Simulation summary

Within PBE0@PBE, AlAsGaSb (R3m) (at 2 GPa) is found to have a calculated band gap of 1.63 eV.
HfO8Zr3 (Cmmm) was studied in HSE06@PBE, where its calculated band gap equals 5.39 eV.
Within revPBE, wurtzite zinc(II) oxide is found to have a calculated band gap of 1.06 eV. In experiments on it, the band gap is 3.2 eV (wurtzite).
Within HSE06@PBE, cubic cadmium(II) fluoride (+1.6% biaxial strain in the (111) plane) is found to have a calculated band gap of 4.89 eV. In experiments on unstrained CdF2 (Fm-3m), the band gap is 8.0 eV (approximate value).
AlAs3In2 (P3m1) was studied in HSE06@PBE, where its calculated band gap equals 0.90 eV.
Within PBE, SiSn (R-3m) is found to have a calculated band gap of 0.29 eV.
Within PBE, PbVO3 (P4mm) (spins alternating (001) planes) is found to have a calculated band gap of 0.15 eV.
Within revTPSS, Hf3O8Ti (Pmm2) is found to have a calculated band gap of 2.88 eV.